RPBE predicts that the manganese impurity at a Σ13 (510)/[001] symmetric tilt grain boundary in face-centered cubic copper (1.02 at/nm² of solute) (remark: the same calculation in r2SCAN missed its lab check) has a segregation energy at the most stable site, relative to the most stable site in bulk Cu (negative = bound) of -0.39 eV.